Simulation summary

chlorine-terminated m-HfO$_2$($\bar{1}$11) with a Cl surface density of 9.2 nm⁻², reaction HfH* + Cl* + H2(g) → HfH2* + HCl(g) at a top Hf atom (originally bonded to 4 O and 3 Cl), surface unit cell of 1.31 nm² by ωB97M-V//r2SCAN+rVV10 (remark: not checked against measurements; includes the strain of a crowded layer; may include a rearrangement of the surface) → reaction energy of the ligand's uptake 1.35 eV
amorphous-state AlF$_3$, reaction Al* + F* + CH4(g) → Al(CH3)* + HF(g) at a top Al atom (originally bonded to 5 F), surface unit cell of 1.39 nm² by ωB97M-V//r2SCAN+rVV10 (remark: not checked against measurements; one site of one small amorphous model) → reaction energy of the ligand's uptake 1.86 eV
HfF$_4$(100) with a single extra HfF$_4$ formula unit, reaction Hf* + F* + SiI4(g) → HfI* + SiFI3(g) at the added Hf atom (originally bonded to 6 F), surface unit cell of 1.52 nm² by RPBE//r2SCAN+rVV10 (remark: not checked against measurements) → reaction energy of the ligand's uptake -0.02 eV
fluorinated α-Al$_2$O$_3$(0001) with 15.3 F/nm², reaction Al(CH3)2* + F* + CH4(g) → Al(CH3)3* + HF(g) at a top Al atom (originally bonded to 3 O and 3 F), surface unit cell of 1.37 nm² by ωB97M-V//r2SCAN+rVV10 (remark: not checked against measurements) → reaction energy of the ligand's uptake 3.62 eV
F-terminated β-Ga$_2$O$_3$(010) (11.6 F/nm²), reaction Ga(NMe2)* + F* + Ga(NMe2)3(g) → Ga(NMe2)2* + GaF(NMe2)2(g) at a top Ga atom (originally bonded to 3 F and 2 O), surface unit cell of 1.37 nm² by ωB97M-V//r2SCAN+rVV10 (remark: not checked against measurements; a state may be metastable; the surface is metastable, as it has a lower form) → reaction energy of the ligand's uptake -0.28 eV
fivefold site of GaF$_3$(01$\bar{1}$2), reaction Ga* + F* + Al(CH3)3(g) → Ga(CH3)* + AlF(CH3)2(g) at a top Ga atom (originally bonded to 5 F), surface unit cell of 2.01 nm² by r2SCAN+rVV10 (remark: not checked against measurements; a state may be metastable) → reaction energy of the ligand's uptake -0.59 eV
(100)-oriented HfF$_4$ surface, reaction HfCl2* + F* + SiCl4(g) → HfCl3* + SiFCl3(g) at a top Hf atom (originally bonded to 6 F), surface unit cell of 1.52 nm² by ωB97M-V//r2SCAN+rVV10 (remark: not checked against measurements; a state may be metastable) → reaction energy of the ligand's uptake 0.06 eV
fluorinated m-ZrO$_2$($\bar{1}$11) with 18.0 F/nm², reaction ZrBr2* + F* + HBr(g) → ZrBr3* + HF(g) at a top Zr atom (originally bonded to already come out onto the surface, 6.4 Å from its site, and has 6 F), after surface restructuring, in a cell of 1.33 nm² by r2SCAN+rVV10 (remark: not checked against measurements; a state may be metastable; the surface has many rebuilt forms, and lower ones may exist; the surface is metastable, as it has a lower form) → reaction energy of the ligand's uptake 0.24 eV
YF3(010), reaction YH* + F* + H2(g) → YH2* + HF(g) at a top Y atom (originally bonded to 8 F), 1.66 nm² cell by rev-vdW-DF2//r2SCAN+rVV10 (remark: not checked against measurements) → reaction energy of the ligand's uptake 2.22 eV
β-ZrF$_4$(100) carrying one extra ZrF$_4$ formula unit, reaction Zr(NMe2)* + F* + HNMe2(g) → Zr(NMe2)2* + HF(g) at the added Zr atom (originally bonded to 6 F), surface unit cell of 1.54 nm² by rev-vdW-DF2//r2SCAN+rVV10 (remark: not checked against measurements; a state may be metastable) → reaction energy of the ligand's uptake 0.98 eV
(10$\bar{1}$4)-oriented NiCl$_2$ surface, reaction Ni* + Cl* + CH4(g) → Ni(CH3)* + HCl(g) at a top Ni atom (originally bonded to 5 Cl), surface unit cell of 1.44 nm² by RPBE//r2SCAN+rVV10 (remark: not checked against measurements; another spin state is close in energy; its electronic state is in doubt) → reaction energy of the ligand's uptake 2.37 eV
(10$\bar{1}$4)-oriented MgCl$_2$ surface, reaction Mg(CO)* + CO(g) → Mg(CO)2* at a top Mg atom (originally bonded to 5 Cl), surface unit cell of 1.56 nm² by HSE06-D3(BJ)//r2SCAN+rVV10 (remark: not checked against measurements; a state may be metastable) → reaction energy of the ligand's uptake 0.41 eV